DFT results

* amorphous In-Ga-Zn oxide (In:Ga:Zn = 10:1:1), In atom (bonded to 6 O at 2.05 to 2.36 Å), defect-free, quenched sample 4: HSE06 on r2SCAN geometries (remark: such values missed their lab check, which had only other elements; a learned potential made the glass) C_Q(¹¹⁵In) 192 MHz